DFT results

[harmonic transition-state theory on rev-vdW-DF2] reaction AlH(dmap)* → Al(dmap)* + H* on Al-terminated NiAl(100), dmap: 1-dimethylamino-2-propoxide (remark: this method missed its lab check on barriers): log10 of the forward rate constant in s⁻¹ at 200 °C = 9.7, log10 of the forward rate constant in s⁻¹ at 300 °C = 10.3, log10 of the forward rate constant in s⁻¹ at 400 °C = 10.8, common logarithm of the rate constant of the back reaction in s⁻¹ per site, at 300 °C and unit coverages = 9.5
[harmonic transition-state theory on optB88-vdW//rev-vdW-DF2] the reaction Si2Cl6* → SiCl2SiCl3* + Cl* on Si-terminated tetragonal MoSi2(112) precovered with 2.4 (CH3)3CN per nm², 1.65 nm² cell (remark: the same calculation in rev-vdW-DF2 missed its lab check on clean surfaces' barriers; the barrier may be too low, as DFT didn't follow the whole path; may be too fast, as any rise to the separated fragments isn't counted): log10 of the forward rate constant in s⁻¹ at 200 °C = 7.1, log10 of the forward rate constant in s⁻¹ at 300 °C = 8.1, log10 of the forward rate constant in s⁻¹ at 400 °C = 8.9, log10 of the reactive uptake coefficient at 300 °C, excluding site blocking by the layer = -2.8
[harmonic transition-state theory on r²SCAN+rVV10//rev-vdW-DF2] dissociation step *CoH(PF3)4 → *CoH(PF3)3 + *PF3 on the (0001) facet of Co (remark: the same calculation in rev-vdW-DF2 missed its lab check on barriers; it probably has a faster way to split; the saddle is mainly another motion than the bond's breaking): log10 of the forward rate constant in s⁻¹ at 200 °C = 7.1, log10 of the forward rate constant in s⁻¹ at 300 °C = 7.9, log10 of the forward rate constant in s⁻¹ at 400 °C = 8.6, common logarithm of the rate constant of the back reaction in s⁻¹ per site, at 300 °C and unit coverages = -12.9, log10 of the reactive sticking coefficient at 300 °C = -3.4
[harmonic transition-state theory on RPBE//rev-vdW-DF2] CH3CH(ads) → CH2CH(ads) + H(ads) on Al/Cu-terminated θ-CuAl2(101): log10 of the forward rate constant in s⁻¹ at 200 °C = 1.3, log10 of the forward rate constant in s⁻¹ at 300 °C = 3.3, log10 of the forward rate constant in s⁻¹ at 400 °C = 4.7, common logarithm of the rate constant of the back reaction in s⁻¹ per site, at 300 °C and unit coverages = 3.7
[harmonic transition-state theory on r²SCAN+rVV10//rev-vdW-DF2] loss of one H atom from adsorbed SiHBr to the surface, forming SiBr* and H*, on Si-terminated Mo5Si3(110) (remark: the same calculation in rev-vdW-DF2 missed its lab check on barriers): log10 of the forward rate constant in s⁻¹ at 200 °C = 8.3, log10 of the forward rate constant in s⁻¹ at 300 °C = 9.1, log10 of the forward rate constant in s⁻¹ at 400 °C = 9.6, common logarithm of the rate constant of the back reaction in s⁻¹ per site, at 300 °C and unit coverages = 6.5
[harmonic transition-state theory on RPBE//rev-vdW-DF2] reaction Cu(CH3C(O)CHC(CH2)O)(P(CH3)3)* → Cu(P(CH3)3)* + CH3C(O)CHC(CH2)O* on Al/Cu-terminated η2-CuAl(001) (axes b < c < a) (remark: a bond is so stretched that an adsorbate may be little more than its pieces): log10 of the forward rate constant in s⁻¹ at 200 °C = 12.2, log10 of the forward rate constant in s⁻¹ at 300 °C = 12.3, log10 of the forward rate constant in s⁻¹ at 400 °C = 12.3
[harmonic transition-state theory on r²SCAN+rVV10//rev-vdW-DF2] step Ru(acac)2(CO)2* → Ru(CH3C(O)CHC(CH2)O)(acac)(CO)2* + H* on the (0001) face of ruthenium precovered by 5.0 O atoms per nm², 1.59 nm² cell, acac: acetylacetonate (remark: the same calculation in rev-vdW-DF2 missed its lab check on clean surfaces' barriers; may be too fast, as any rise to the separated fragments isn't counted): log10 of the forward rate constant in s⁻¹ at 200 °C = 12.8, log10 of the forward rate constant in s⁻¹ at 300 °C = 12.7, log10 of the forward rate constant in s⁻¹ at 400 °C = 12.7
[harmonic transition-state theory on optB88-vdW//rev-vdW-DF2] decomposition of adsorbed SiHCl3 to adsorbed SiHCl2 and adsorbed Cl on silicon-terminated tetragonal WSi2(112) with 8.0 preadsorbed chlorine atoms per square nanometer, supercell area of 1.24 nm² (remark: the same calculation in rev-vdW-DF2 missed its lab check on clean surfaces' barriers; the surface itself rearranges; the layer rearranges into a lower form than its reference; the layer has a lower arrangement that the search missed; counts from the reactant's rearranged layer; the top may be too high, as its layer is in a higher form than the reactant's; may include a further rebuilding of the surface): log10 of the forward rate constant in s⁻¹ at 200 °C = -28.2, log10 of the forward rate constant in s⁻¹ at 300 °C = -21.2, log10 of the forward rate constant in s⁻¹ at 400 °C = -16.3
[harmonic transition-state theory on RPBE//rev-vdW-DF2] SiIOCH(CH3)2* → SiOCH(CH3)2* + I* on Si/Ti-terminated Ti5Si3(0001) (remark: the program warned about an electronic state): log10 of the forward rate constant in s⁻¹ at 200 °C = 5.2, log10 of the forward rate constant in s⁻¹ at 300 °C = 6.5, log10 of the forward rate constant in s⁻¹ at 400 °C = 7.5, common logarithm of the rate constant of the back reaction in s⁻¹ per site, at 300 °C and unit coverages = -0.1
[harmonic transition-state theory on r²SCAN+rVV10//rev-vdW-DF2] the reaction SiH4* → SiH3* + H* on Co/Si-terminated CoSi(100) precovered with 1.9 (EtCp) per nm², 1.56 nm² cell (remark: the same calculation in rev-vdW-DF2 missed its lab check on clean surfaces' barriers; it may split as it lands; the saddle has no imaginary mode on a rigid slab; the saddle is mainly another motion than the bond's breaking; the slab's lower magnetic state isn't used): log10 of the forward rate constant in s⁻¹ at 200 °C = 11.1, log10 of the forward rate constant in s⁻¹ at 300 °C = 11.2, log10 of the forward rate constant in s⁻¹ at 400 °C = 11.3
[harmonic transition-state theory on RPBE//rev-vdW-DF2] reaction Si2H6* → SiH3SiH2* + H* on Ni-terminated δ-Ni2Si(100) (axes b < a < c) precovered with 5.7 CO per nm², supercell area of 1.05 nm² (remark: an adsorbate has partly split; it may split as it lands): log10 of the forward rate constant in s⁻¹ at 200 °C = 12.0, log10 of the forward rate constant in s⁻¹ at 300 °C = 12.2, log10 of the forward rate constant in s⁻¹ at 400 °C = 12.4
[harmonic transition-state theory on r²SCAN+rVV10//rev-vdW-DF2] cyclo[CCCH2CH2CCCH2CH]* → cyclo[CCCH2CH2CCCHCH]* + H* on Ir(100) (remark: the same calculation in rev-vdW-DF2 missed its lab check on barriers): log10 of the forward rate constant in s⁻¹ at 200 °C = 4.6, log10 of the forward rate constant in s⁻¹ at 300 °C = 6.3, log10 of the forward rate constant in s⁻¹ at 400 °C = 7.5, common logarithm of the rate constant of the back reaction in s⁻¹ per site, at 300 °C and unit coverages = 2.6
[harmonic transition-state theory on r²SCAN+rVV10//rev-vdW-DF2] Co(CO)2(ads) → Co(CO)(ads) + CO(ads) on mixed-terminated (Al/Co) CoAl(110) (remark: the same calculation in rev-vdW-DF2 missed its lab check on barriers; a ligand is bound by another atom than usual; the energy of spin polarization is rev-vdW-DF2's; the slab's lower magnetic state isn't used): log10 of the forward rate constant in s⁻¹ at 200 °C = 7.9, log10 of the forward rate constant in s⁻¹ at 300 °C = 8.8, log10 of the forward rate constant in s⁻¹ at 400 °C = 9.4
[harmonic transition-state theory on RPBE//rev-vdW-DF2] reaction Pt(CH2CHCH2)2* → Pt(CH2CHCH2)(CH2CHCH)* + H* on Si-terminated PtSi(011) (axes b < a < c) precovered with 2.5 H per nm², supercell area of 1.58 nm² (remark: the barrier may be too low, as DFT didn't follow the whole path; may be too fast, as any rise to the separated fragments isn't counted): log10 of the forward rate constant in s⁻¹ at 200 °C = 4.9, log10 of the forward rate constant in s⁻¹ at 300 °C = 6.3, log10 of the forward rate constant in s⁻¹ at 400 °C = 7.3, log10 of the reactive uptake coefficient at 300 °C, excluding site blocking by the layer = 0.0
[harmonic transition-state theory on RPBE//rev-vdW-DF2] the reaction HfCp2(NH)Cl2* → Hf(HCl)Cp2NCl* on Hf/N-terminated HfN(100) (remark: the path's real top is probably higher; probably too high; only an estimate, as no saddle converged): log10 of the forward rate constant in s⁻¹ at 200 °C = -19.3, log10 of the forward rate constant in s⁻¹ at 300 °C = -13.4, log10 of the forward rate constant in s⁻¹ at 400 °C = -9.2, decadic logarithm of the backward rate coefficient in s⁻¹ at 300 °C = 3.1
[harmonic transition-state theory on optB88-vdW//rev-vdW-DF2] reaction Al(CH3)2Cl* → Al(CH3)Cl* + CH3* on Al-terminated RuAl(100) precovered with 2.5 acac per nm², 1.61 nm² cell, acac: acetylacetonate (remark: the same calculation in rev-vdW-DF2 missed its lab check on clean surfaces' barriers; the saddle has no imaginary mode on a rigid slab; may be too fast, as any rise to the separated fragments isn't counted): log10 of the forward rate constant in s⁻¹ at 200 °C = -0.1, log10 of the forward rate constant in s⁻¹ at 300 °C = 1.9, log10 of the forward rate constant in s⁻¹ at 400 °C = 3.4